Computed values

1. Pb2Sb2STe4 (space group #160): r²SCAN hole conductivity effective mass (directional harmonic mean) 0.310 m₀
2. cesium rubidium calcium chloride (CsRbCaCl4) (space group #107): AM05 hole conductivity effective mass (directional harmonic mean) 2.965 m₀
3. cesium calcium cadmium antimonide (Cs2CaCdSb2) (space group #115): r²SCAN hole conductivity effective mass (directional harmonic mean) 0.642 m₀
4. cadmium mercury zinc selenide (CdHgZnSe3) (space group #8): r²SCAN hole conductivity effective mass (directional harmonic mean) 0.161 m₀
5. Sn3H12GaN (space group #160): PBEsol+D3(BJ) hole conductivity effective mass (directional harmonic mean) 1.574 m₀
6. B7N4P3 (space group #119): TASK (remark: doubtful) hole conductivity effective mass (directional harmonic mean) 0.311 m₀
7. LaScO2Te (space group #107): r²SCAN hole conductivity effective mass (directional harmonic mean) 0.515 m₀
8. BaGa2S2Te2 (space group #66): PBEsol+D3(BJ) hole conductivity effective mass (directional harmonic mean) 0.643 m₀
9. yttrium indium nitride (YInN2) (space group #141): r²SCAN hole conductivity effective mass (directional harmonic mean) 0.634 m₀
10. Sr2InO3H (space group #107): r²SCAN+D3(BJ) hole conductivity effective mass (directional harmonic mean) 0.714 m₀
11. gallium aluminum nitride (Ga2Al3N5) (space group #160): GGA-PBEsol hole conductivity effective mass (directional harmonic mean) 0.564 m₀
12. Sr3AsP (space group #59): r²SCAN hole conductivity effective mass (directional harmonic mean) 0.528 m₀
13. InAl3As2Sb2 (space group R3m): mTASK hole conductivity effective mass (directional harmonic mean) 0.244 m₀
14. AuAgCl6 (space group P312): r²SCAN (remark: doubtful: the gap is so narrow that the bands may be inverted) hole conductivity effective mass (directional harmonic mean) 0.875 m₀
15. LaYLuAlO6 (space group #146): GGA-PBEsol (remark: doubtful) hole conductivity effective mass (directional harmonic mean) 1.634 m₀
16. sodium lithium magnesium sulfide (NaLiMgS2) (space group #156): GGA-PBEsol (remark: doubtful) hole conductivity effective mass (directional harmonic mean) 1.002 m₀
17. Rb2NbO3F (space group I4mm): vdW-DF3-opt1 hole conductivity effective mass (directional harmonic mean) 1.670 m₀
18. lanthanum yttrium thallium sulfide (LaYTl2S4) (space group #10): GGA-PBEsol hole conductivity effective mass (directional harmonic mean) 0.352 m₀, Hill-averaged shear modulus G_H 25.70 GPa, polycrystalline Young's modulus (Hill) 65.49 GPa, Poisson's ratio from the Hill-averaged bulk and shear moduli 0.274, speed of sound (longitudinal, polycrystalline) 3.716 km s⁻¹
19. K2Au2ICl3 (space group Cm): r²SCAN hole conductivity effective mass (directional harmonic mean) 2.950 m₀, Hill-averaged shear modulus G_H 2.77 GPa, polycrystalline Young's modulus (Hill) 7.45 GPa, highest Gamma-point phonon wavenumber of the calculated cell 333.0 cm-1, Poisson's ratio from the Hill-averaged bulk and shear moduli 0.347, speed of sound (longitudinal, polycrystalline) 1.711 km s⁻¹
20. Li3NbSeTe3 (space group #160): r²SCAN hole conductivity effective mass (directional harmonic mean) 0.400 m₀
21. Mg2Cd3HgSe6 (space group P3m1): mBEEF hole conductivity effective mass (directional harmonic mean) 0.307 m₀
22. CdAlInO4 (space group Imma): r²SCAN+D3(BJ) (remark: doubtful) hole conductivity effective mass (directional harmonic mean) 1.449 m₀
23. Ni2ZrTiO6 (space group R3): GGA-PBEsol (remark: doubtful) hole conductivity effective mass (directional harmonic mean) 1.829 m₀
24. ZnAlPS (space group #160): PBEsol+U hole conductivity effective mass (directional harmonic mean) 0.367 m₀